Computed values

compound & symmetry & system & functional & remark & result \\
\hline
hydroxylated hexagonal La2O3(0001), with 10.0 OH per nm² & - & surface O atom (bonded to H and 2 La, and to Al of the adsorbate; donating an H bond to O; 0.2 Å above the adsorbate-free surface's top heavy atom) beside the adsorbed product of the step O-H* + AlEt3 → O-AlEt2* + C2H6, coverage 0.83 per nm² & HSE06 ΔSCF on r2SCAN+rVV10 geometries & its lab check passed, but had no case like this; one of several forms of this termination; the surface is metastable, as it has a lower form; the substrate's O line converged slowly; the product may have lower forms; a little less sure, as it converged slowly & O 1s BE shift from the substrate signal 3.02 eV \\
electron-impact ionization of gaseous SnH3(hmds) with loss of the hmds ligand as a neutral, giving SnH3⁺ and 2 outgoing electrons & - & hmds: bis(trimethylsilyl)amido & B2GP-PLYP-D3(BJ)//ωB97X-D3(BJ) & not checked against measurements & 0 K thermochemical threshold energy 11.14 eV \\
O-doped cubic BN (F-43m) with 6.25% of the N sites substituted (5.3×10²¹ cm⁻³) & - & without spin-orbit coupling, periodic arrangement of neutral dopant atoms, undoped bulk r2SCAN cell dimensions & TASK on r2SCAN geometries & the same calculation in HSE06 missed its lab check & Drude effective mass of the dopant-free host with as many conduction electrons, modelled with rigid bands 0.456 m0; rigid-band unscreened plasma energy of the pristine host at equal electron density 4.01 eV \\
amorphous mixed oxide of indium, gallium and zinc in the atomic proportions 2:1:2 & - & Ga atom (bonded to 4 O at 1.83 to 1.90 Å), no defects, quench #6 & HSE06 on r2SCAN geometries & such values missed their lab check; a learned potential made the glass & ⁷¹Ga quadrupolar coupling constant C_Q 18.4 MHz \\
4H-SiC & P63mc & Ta on Si's site, 4H polytype, charge 0, spin 1/2, on the quasi-cubic site of Si, about C1 symmetry, nucleus: Si with 4 C at 1.87 to 1.91 Å, 2.99 Å from the atom with the most spin & DD-PBE0 on HSE06 geometries & not fully relaxed; rough, as it's sensitive to the k-mesh; the isotropic part lacks core polarization & isotropic hyperfine constant a(²⁹Si) -32.5 MHz; ²⁹Si anisotropic hyperfine parameter b (with A∥ = a + 2b) -0.90 MHz \\
bare Mo(110) & - & Ti atom (in I3Ti; bonded to 3 I, and to 4 Mo of the surface) of reacted TiI4 (split into I3Ti (on Mo) and I (on Mo)), coverage 0.89 per nm² & r2SCAN ΔSCF on r2SCAN+rVV10 geometries & its lab check passed, but had no case like this; its calibration, in a metal, may not carry over; other products may be lower; less sure for a transition metal in a compound & Ti 2p3/2 core-level binding energy (CLBE, Fermi-level reference, aligned to one measured peak) 453.69 eV \\
amorphous GeSe & - & one H2 molecule, at one cell's lowest site, centred 2.91 Å from the nearest atom of the undisturbed glass, closest contact H to Se 2.75 Å & rev-vdW-DF2 on r2SCAN+rVV10 geometries & not checked against measurements; a learned potential made the glass & solution energy (relative to the free gas, negative if bound) -0.01 eV \\
CH3CH(CH2)CH3 adsorbed on Al/Cu-terminated θ-CuAl2(101) & - & - & optB88-vdW//rev-vdW-DF2 & the same calculation in rev-vdW-DF2 missed its lab check & formation energy (reference species: CH4(g), H2(g)) 1.95 eV \\
a shorted capacitor of wurtzite Al0.86B0.14N (0001) between N-ended TaN(111) electrodes & - & 8 cation planes thick, ordered alloy with zigzag chains of the rarer cation, rock-salt TaN strained to fit the film, single domain, at the interface that the polarization points away from & r2SCAN+rVV10 & not checked against measurements; an electrode reconstructed; an interface reacted & number of contacts per unit area between film Al and electrode Ta atoms 16.1 per nm²; closest Al(film)···Ta(electrode) contact 2.82 Å; interatomic distance averaged over Al(film)···Ta(electrode) contacts 3.25 Å \\
HI(ads) → H(ads) + I(ads) on Ir(111) with 5.8 I atoms per nm² preadsorbed & - & A = 1.03 nm² & RPBE//rev-vdW-DF2 & not checked against measurements & ΔE_rxn (species adsorbed separately) -0.65 eV \\
Al substituting for Mo at the coincidence interface of tetragonal MoSi2(110) with Si-terminated 3C-SiC(111) & - & substituting for Mo 1.2 Å from the interface plane, one solute atom per 0.71 nm², matched at 4:9 surface cells, rotated by 0.1°, SiC strained by -2% and -2.3% & DFT-r2SCAN & not checked against measurements; an idealized interface, with no sites tried inside the SiC & solute segregation energy, referenced to a substitutional site in bulk MoSi2 (negative values favour segregation) -1.90 eV \\
amorphous In-Zn oxide (In:Zn = 1:2) & - & Zn atom (with a share of the trapped electrons; neighbours O at 1.97, 2.03 and 2.06 Å; nearest metal In at 2.64 Å; 1.96 Å from the defect) at an O vacancy with one H 4.2 Å away (charge -1; as H on metal; the missing O was bonded to 2 In and 2 Zn; the metals nearest to the vacant site are In at 1.6 Å, Zn at 2.0 Å, Zn at 2.5 Å, In at 3.1 Å and Zn at 3.3 Å) & HSE06 ΔSCF on r2SCAN geometries & not checked against measurements; a learned potential made the glass; it may ionize in a larger cell; metals trap two of the electrons, and in HSE06 such forms are almost never as stable as charge +1; without the cell's charged background, about 0.2 eV higher per unit of positive charge & E_B(Zn 2p) − ⟨E_B(Zn 2p, defect-free film)⟩ -0.03 eV \\
gaseous PHBr2 & - & name: dibromophosphine & binary-encounter-Bethe (BEB) theory on G0W0 levels//ωB97X-D3(BJ) & not checked against measurements & peak position of the electron-impact ionization cross section 60 eV \\
gas-phase dissociation Y(OEt)3 → Y(OEt)2 + OEt & - & - & B2GP-PLYP-D3(BJ)//ωB97X-D3(BJ) & not checked against measurements; a structure keeps a stray imaginary mode & D_0 4.71 eV \\
monoclinic HfO2(001) on amorphous SiO2 & - & Hf atom (bonded to 6 O at 2.06 to 2.33 Å and 1 Si at 2.86 Å; 2.0 Å from the defect's centre; 0.9 Å into the monoclinic HfO2 from the interface) at an O vacancy (charge -1; spin moment 1 μB; 0.6 Å into the amorphous SiO2 from the interface) in a stack & PBEsol ΔSCF on HSE06 geometries & atoms' shifts narrowly missed their lab check; one small model of the interface; the frozen core made Hf's shifts 21% too large in test molecules & Hf 4f chemical shift due to initial-state effects, relative to the same atom in the defect-free system -0.69 eV; final-state contribution to the Hf 4f core-level shift relative to the same atom without the defect -0.63 eV \\
a shorted capacitor of wurtzite Al0.67Sc0.33N (0001) between Mo(110) electrodes & - & 8 cation planes thick, ordered alloy with zigzag chains of the rarer cation, bcc Mo strained to fit the film, abrupt single-domain model, with Al in place of the metal of the electrode's first plane at its top interface, polarized away from the top interface & r2SCAN+rVV10 & not checked against measurements; an electrode reconstructed & out-of-plane polarization at the film center normalized to the bulk value 105 % \\